DFT results

Formula  System  Method  Remark  Quadrupole coupling eQVzz/h of ⁷⁵As [MHz]  Net spin on the atom (in its Voronoi cell) [electrons]
GaAs  V_Ga, charge -2, spin 1/2, about C3v symmetry, nucleus: As with 3 Ga at 2.43 to 2.44 Å, 3.7 Å from the atom with the most spin, mean of 3 alike  r²SCAN on HSE06 geometries  sensitive to the k-mesh  -47.2  0.032